Computed values

Ta3N5 (Cmcm), Cd on Ta's site, on the 8f site with 6 N neighbours at a mean 2.09 Å
functional: r2SCAN
remark: this charge state isn't settled
local magnetic moment on the Cd atom in charge state 0, within its PAW sphere: 0.00 μB